According to PET-OMAD-S (machine-learned potential), the (11-20) surface of GaAl4N2As3 (space group R3m) (5.5 Å film) (remark: doubtful: the cells may differ in a second way, such as a distortion that only some of them made, so their differences needn't come from the stated change) has a surface energy of 0.52 J/m².
According to r2SCAN+rVV10, a (101)-oriented surface of tetragonal W₃MoCr₂ (space group P4/mmm, No. 123) (5.8 Å thick film) has a work function of 4.31 eV.
At the optPBE-vdW level, a (10-10)-oriented surface of hexagonal Sr₆PtBi₂ (space group P-62m, No. 189) (22.9 Å thick film) (remark: doubtful: it includes the strain energy of another functional's geometry) shows a surface energy of 0.48 J/m².
According to r²SCAN, In (space group P63/m) has a density of states within about 0.4 eV of the Fermi level of 0.449 states/eV per atom.
At the GGA-PBEsol level, a (110)-oriented surface of tetragonal NiZnAl₄ (space group I4₁/amd, No. 141) (4.1 Å thick film) shows a surface energy of 1.38 J/m².
At the BEEF-vdW level, Hf4AuZnN2 (space group P-6m2) shows a density of states within about 0.2 eV of the Fermi level of 0.477 states/eV per atom.
At the GGA-PBEsol level, monoclinic RuCo₂Ni₂ (space group C2/m, No. 12) shows a volume of 11.0 Å³ per atom.
According to HSE12s, a (10-10)-oriented surface of trigonal PtCu₂ (space group P-3m1, No. 164) (4.6 Å thick film) has a calculated band gap of 0.00 eV.